Simulation summary

* β-Ga2O3 (space group C2/m), Li on Ga's site next to Li on Ga's site, charge -1, spin 1/2, on the Ga site with 4 O at a mean 1.84 Å and the Ga site with 4 O at a mean 1.84 Å, about C2 symmetry, nucleus: O with 2 Ga at 1.84 to 1.94 Å and 1 Li at 1.91 Å, with the most spin, mean of 2 alike: r²SCAN on HSE06 geometries (remark: in a test radical the isotropic part was over 25% off the all-electron value) ¹⁷O isotropic hyperfine coupling constant -108 MHz, anisotropic ¹⁷O hyperfine coupling constant b (A∥ = a + 2b) -77.0 MHz
* m-HfO$_{2}$, Nb–O defect pair ($\mathrm{Nb_{Hf}}$–$\mathrm{O_{i}}$), charge -2, spin 1/2, about C1 symmetry, nucleus: O with 2 Hf at 2.07 to 2.16 Å, 1 Nb at 2.08 Å and 2 O at 2.31 to 2.37 Å, part of the defect, 2.08 Å from the atom with the most spin: HSE06 hybrid DFT ¹⁷O isotropic hyperfine coupling constant -1.41 MHz, anisotropic ¹⁷O hyperfine coupling constant b (A∥ = a + 2b) -5.17 MHz, ¹⁷O nuclear quadrupole coupling e²Qq/h 2.21 MHz, η 0.79, Voronoi atomic spin population ρ 0.030 electrons, site-projected net spin of p character (PAW sphere) 0.010 electrons
* ZnO, Pt at the Zn position (PtZn), charge -1, spin 1/2, about Cs symmetry, nucleus: O with 4 Zn at 1.94 to 1.99 Å, 3.18 Å from the atom with the most spin: DD-PBE0 on HSE06 geometries ¹⁷O isotropic hyperfine coupling constant -14.6 MHz, anisotropic ¹⁷O hyperfine coupling constant b (A∥ = a + 2b) -1.92 MHz, ¹⁷O nuclear quadrupole coupling e²Qq/h 0.62 MHz, Voronoi atomic spin population ρ 0.014 electrons
* α-quartz GeO$_{2}$ (space group P3$_{1}$21, No. 152), Y–Y defect pair (YGe–YGe), charge -1, spin 1/2, about C1 symmetry, nucleus: O with 2 Ge at 1.77 to 1.93 Å and 1 Y at 2.37 Å, part of the defect, 2.42 Å from the atom with the most spin: HSE06 hybrid DFT (remark: this charge is never the stable one) ¹⁷O isotropic hyperfine coupling constant -8.29 MHz, anisotropic ¹⁷O hyperfine coupling constant b (A∥ = a + 2b) -9.98 MHz, Voronoi atomic spin population ρ 0.051 electrons, s contribution to the site's PAW-sphere spin magnetisation 0.001 electrons, site-projected net spin of p character (PAW sphere) 0.046 electrons